Simulation summary

At the r²SCAN+SOC level, Zr₄BN₃ (space group No. 221) (external pressure of 8 GPa) shows a volume per atom of 12 Å³ per atom.

According to rVV10, BiCrCl₆ (space group No. 5) (spin-parallel state) has a volume per atom of 27 Å³ per atom.

At the r²SCAN+D3(BJ)-ATM level, NbWPtCu (space group No. 25) shows a volume per atom of 15 Å³ per atom.

At the r²SCAN level, Y₃Ru₂Sn (space group No. 123) shows a volume per atom of 22 Å³ per atom.